{"compound": "NiSb3O6", "space_group": "P42", "method": "r²SCAN+U+rVV10", "formation energy per atom [eV/atom]": -1.40}
{"compound": "LiMn2Hg", "space_group": "Fm-3m, No. 225", "method": "r2SCAN meta-GGA", "rigidity modulus [GPa]": 24, "Young's modulus of elasticity [GPa]": 64}